DFT results

| crystal | space group | functional | remark | energy of formation [eV/atom] |
|---|---|---|---|---|
| BiAgCa | P4/nmm, tetragonal | hybrid DFT (HSE06) | doubtful: it includes the strain energy of another functional's geometry | -0.6 |
| Ga2CuIr2CrTi2 | P-4m2, tetragonal | DFT-PBEsol | - | -0.6 |
| Pb3HgTe4 | P1 | PET-OMAD-S (machine-learned potential) | - | -0.3 |
| BiNiAu5 | P4/mmm, tetragonal | LAK | doubtful: it includes the strain energy of another functional's geometry | 0.2 |
| GaCrVC | P63mc, hexagonal | OFR2 | doubtful: it includes the strain energy of another functional's geometry | -0.4 |
| Ti2CoAl4 | Cm | PET-OMat-S (machine-learned potential) | - | -0.3 |
| Mg2Sc2Ta | I4/mmm | DFT-PBEsol | - | 0.0 |
| Au7PtSc | Imm2, orthorhombic | hybrid DFT (HSE06) | - | -0.3 |
| Al4ScY3 | Im-3m, cubic | TPSS | doubtful: it includes the strain energy of another functional's geometry | -0.4 |
| Pb2TaNbO7 | Amm2 | SCAN+rVV10 | doubtful: it includes the strain energy of another functional's geometry | -2.5 |
| Rh2FeHf3 | P4/mmm, tetragonal | optB86b-vdW | - | -0.7 |
| ordered NbPd2In0.5Ga0.5 | Pmmm, orthorhombic | DFT (LDA) | doubtful: it includes the strain energy of another functional's geometry | -0.4 |
| In5CaO8 | F-43m, cubic | MACE-MPA-0 (machine-learned potential) | - | -1.9 |
| BiTi2As | R-3m, rhombohedral | PET-MAD-S 1.6 (machine-learned potential) | - | -0.6 |
| Ag3AuZn | P1, triclinic | DFT-PBEsol | - | -0.1 |
| Ni2La2O5 | Pbam, orthorhombic | DFT (r2SCAN) | - | -2.5 |